Calculated properties

Calculations on a surface O atom (bonded to 2 Zr, and to C of the adsorbate; level with the adsorbate-free surface's top heavy atom) beside intact adsorbed acetone on bare (-111) surface of monoclinic ZrO2 (adsorbed at an areal density of 0.75/nm²) with r2SCAN+rVV10 (remark: a bond of the surface opens) yield a minimum bond distance r_min(O–Zr) of 2.16 Å, a longest O–Zr bond of 2.24 Å and a substrate–adsorbate bond distance d(O–C) of 1.46 Å.